{"formula": "Ca₂MgPd₂", "sg": "No. 71", "xc": "r2SCAN + Boltzmann transport", "remark": "this method missed its lab check", "ρ_ph along the a axis at 673 K [μΩ-cm]": 14.0, "electron-phonon resistivity at 673 K along [010] [μΩ-cm]": 16.6, "electrical resistivity due to phonon scattering at 673 K, current along c [μΩ-cm]": 20.8, "direction-averaged phonon-limited resistivity at 673 K [μΩ-cm]": 16.7}